DFT results

At the r2SCAN level, Ga3B3N5As (P3m1) (P = 2 GPa) shows a density of states within about 0.4 eV of the Fermi energy of 0.110 states/eV per atom.